Computed values

Crystal, Symmetry, Case, Theory, Remark, Net moment [μB/atom]
orthorhombic LaCo2AsN(100) surface, Cmcm, 3.7 Å thick, DFT-r2SCAN, -, 0.49
tetragonal LaMnFeSi2(100) surface, I-4m2, 7.9 Å thick, DFT-r2SCAN, -, 1.01
orthorhombic Ti3Cr2N5(001) surface, Immm, 7.3 Å thick, DFT-PBEsol, -, 0.43
monoclinic Zr4Nb2Fe3Zn3, C2/m, -, DFT-r2SCAN, -, 0.20
IrRhCo10Ni2, Pm, -, DFT-PBEsol, -, 1.31
tetragonal MnFe2Pt(100) surface, I4/mmm, 3.6 Å thick, DFT-PBEsol, not the ground state, 2.50
perovskite KUO3, -, -, PBEsol+U, -, 0.20
orthorhombic TiVO4(110) surface, C2221, 9.2 Å thick, WC, -, 0.16
orthorhombic FeIr3Zn2(010) surface, Cmmm, 6.3 Å thick, DFT-HSE06, -, 0.77
rhombohedral CoPt3(11-20) surface, R-3m, 5.4 Å thick, DFT-HSE06, -, 0.92
Fe2Co3Ni2, -, "(100) film, ~8 Å thick, indexed on the ordered crystal's axes, outermost Fe replaced by Mn", DFT-r2SCAN, -, 2.00
HNiOCl, P63mc, "(11-20) surface, 8.3 Å film", r2SCAN+rVV10, -, 0.50
tetragonal U2Ir2Sn(100) surface, P4/mbm, 3.8 Å thick, DFT-PBEsol, -, 0.71
Zr3Mn3Ge2Si, -, "(10-10) film, ~11 Å thick, indexed on the ordered crystal's axes, outermost Ge replaced by Ga", vdW-DF2, -, 0.69
V2MnPd8, -, "(100) film, ~13 Å thick, indexed on the ordered crystal's axes, outermost Pd replaced by Au", DFT-PBEsol, doubtful, 0.48
tetragonal RbGdTe4(100) surface, P4/nbm, 13.5 Å thick, HSEsol, -, 1.17
tetragonal UCuSb2(100) surface, P4/nmm, 6.4 Å thick, DFT-r2SCAN, -, 0.66
tetragonal UNi2As2, P4/nmm, -, DFT (LDA), -, 0.41
rhombohedral IrPt3Ni3(0001) surface, R-3, 8.6 Å thick, DFT (LDA), -, 0.34
tetragonal Y2MnAsO8(100) surface, I-4m2, 10.6 Å thick, DFT (LDA), -, 0.17
ZrTaNbMoS8, Pmm2, -, r2SCAN+rVV10, -, 0.08
cubic BaSrCaRuO6, F-43m, -, WC, not the ground state, 0.19
Ti3VFe4, P4/mmm, "(110) surface, 8.2 Å film", DFT-PBEsol, -, 0.03
triclinic Ba3FeC4, P-1, -, WC, -, 0.14
orthorhombic K2TiF5(100) surface, Immm, 9.9 Å thick, N12, -, 0.12
monoclinic Fe2P2O7(010) surface, C2/m, 8.0 Å thick, DFT-HSE06, -, 0.73
tetragonal SrCo2Ga2(100) surface, I4/mmm, 6.2 Å thick, DFT-r2SCAN, -, 0.53
tetragonal SmCuSb2(100) surface, P4/nmm, 4.3 Å thick, DFT-PBEsol, -, 1.45
tetragonal TmVO4(100) surface, I41/amd, 7.1 Å thick, DFT-PBEsol, -, 0.33
monoclinic Hf3V2S10, C2/m, "sheet, 2 monolayers", DFT (LDA), -, 0.13
monoclinic Ni4Cu, C2/m, -, BLYP, -, 0.40
monoclinic Ag2MnCr2S6(010) surface, C2/m, 5.1 Å thick, DFT-HSE06, -, 0.82